Calculated properties

bare Ir(111), gain peak (mostly the symmetric C-H stretch of CH3 bonded to Pt) in the infrared difference spectrum (after less before, reacting groups only, field normal to the surface, 20 cm-1 line width) of the step Pt(MeCp)Me3 → Pt(MeCp)Me2* + Me*, 1.0 nm² cell by r2SCAN+rVV10 (remark: not checked against measurements; other bonds also changed, which the equation doesn't show; the product may have lower forms) → infrared intensity gained (per cell, as that of one line of the same height) 23 km/mol
Ag_i in amorphous AlN, charge q = +1, average of all cells by RPA on r2SCAN's orbitals (remark: not checked against measurements; a learned potential made the glass; a lower path may be missing; from 1 of 3 cells) → change from r2SCAN in the barrier to migrate 10 Å from its lowest site -0.01 eV
hydroxylated monoclinic HfO2(-111), with 2.3 terminal OH and 2.3 bridging OH per nm², band of the Hf-O stretch of OH bonded to two Hf (the lower in wavenumber of 2 such; one mode per cell) at the reacting site before the step O-H* + O-HfCl3* → (O)2HfCl2* + HCl (earlier: HfCl4 binds at O-H and loses Cl as HCl), 1.3 nm² cell by DFT-PBEsol (remark: not checked against measurements; less sure, as it couples to atoms that were held) → infrared intensity (per cell, field normal to the surface) 2.5 km/mol
sapphire (alumina), vanadium-for-Al substitution, charge +1, spin 1/2, about C1 symmetry, nucleus: O with 3 Al at 1.87 to 2.00 Å and 1 V at 2.00 Å, 2.0 Å from the atom with the most spin by DD-PBE0 on HSE06 geometries → isotropic ¹⁷O hyperfine coupling a -0.21 MHz, axial ¹⁷O hyperfine coupling b (A∥ = a + 2b) -3.14 MHz, quadrupole coupling eQVzz/h of ¹⁷O 2.85 MHz, net spin on the atom (in its Voronoi cell) 0.012 electrons
N at the [001] Σ13 (510) symmetric tilt grain boundary in bcc W, one impurity atom per 0.77 nm² by RPBE (remark: only its sign in r2SCAN was checked against measurements) → Rice-Wang change in the work of separation per solute atom (negative if embrittling) (solute left where the cleavage finds it) -1.26 eV
Mg substituted for Al at the (211) twin boundary of the θ phase CuAl2, 2.71 solutes per nm² of boundary by DFT-r2SCAN (remark: may include another fault beside the boundary) → shortest Mg-Cu distance 2.64 Å, shortest Mg-Al distance 2.75 Å, Bader charge of the Mg solute 1.60 e, expansion normal to the boundary, relative to the clean one 0.09 Å
AlH(CH3)* on Al/Ni-terminated NiAl(110) with 3.0 EtCp/nm², supercell area of 1.64 nm² by r2SCAN+rVV10//rev-vdW-DF2 (remark: the same calculation in rev-vdW-DF2 missed its lab check on clean surfaces; an adsorbed state may be short-lived) → formation energy (against Al(s) and CH4(g)) -0.36 eV
the reaction Al(N(CH3)2)2Cl* → Al(N(CH3)2)2* + Cl* on Al/Cu-terminated η2-CuAl(001) (axes b < c < a) by rev-vdW-DF2 (remark: this method puts whole depositions too far uphill) → reaction energy (each species adsorbed separately) 0.16 eV
aqueous [Hf(C2H3NO2)(OH)4]²⁻, distorted octahedral, singlet, ligand bound by 1 O on N and 1 carbonyl O; ligand, in any protonation state: acetohydroxamate by ωB97M-V/SMD//B3LYP-D4 with no outer waters → intrinsic atomic orbital charge on Hf 1.62 e, intrinsic atomic orbital charge on the acetohydroxamate ligand -1.29 e, mean intrinsic atomic orbital charge per hydroxide ligand -0.58 e, intrinsic atomic orbital charge on the most positive H 0.380 e
Al(CH3)2Cl* dissociation to Al(CH3)2* and Cl* on the Al/Ir-terminated IrAl(110) surface at a preadsorbed F coverage of 9.8 nm⁻², supercell area of 1.02 nm² by harmonic transition-state theory on RPBE//rev-vdW-DF2 (remark: the layer has a lower arrangement that the search missed; the saddle has no imaginary mode on a rigid slab; the surface itself rearranges; the layer rearranges into a higher form than its reference, and a lower one may exist; the search may have missed a lower arrangement of the layer; may include a further rebuilding of the surface; may be too fast, as any rise to the separated fragments isn't counted) → log10 of the reaction probability per collision from the gas (300 °C, if the layer doesn't block it) -0.3
amorphous oxide with a metal composition of In:Ga:Zn = 1:2:1, metal atom (of those within 4 Å) whose 1s level changes most at an O vacancy (charge +2) by HSE06 ΔSCF on r2SCAN geometries (remark: not checked against measurements; a learned potential made the glass; some sites aren't minima in HSE06; some sites include a lasting rearrangement of the glass) → scatter (1σ) of the core-level Ga 2p binding-energy shift (over 16 sites where that is Ga) 0.34 eV, scatter (1σ) of the core-level In 3d binding-energy shift (over 6 sites where that is In) 0.52 eV
zirconium carbide (Fm-3m), vacancy-mediated Pt diffusion, replacing carbon, with a carbon-site vacancy as its partner by RPBE on r2SCAN geometries (remark: not checked against measurements) → solute-vacancy binding energy (positive if they attract) 0.23 eV